Simulation summary

Li2Pd2H5 (P4/mmm), spin-orbit: if heavy by linear response in r2SCAN => electron-phonon coupling strength from r²SCAN with any correction for spin-orbit interaction 0.54
Sn3As4 (P-43m) by r²SCAN => compression modulus 42 GPa